First-principles data

- MoSi2 (space group I4/mmm), interstitial vanadium diffusion: optB86b-vdW on r²SCAN geometries (remark: not checked against measurements; may not be converged with the cell's size) dissolution energy of V at the rate-limiting saddle point (reference: bulk vanadium) 6.37 eV
- Cl interstitial in amorphous In-Ga-O (In:Ga = 1:2), mean over sites, Fermi level at the conduction band minimum, against ½Cl2: HSE06 (remark: a learned potential made the glass; not checked against measurements) E_form, charge state -1 -0.56 eV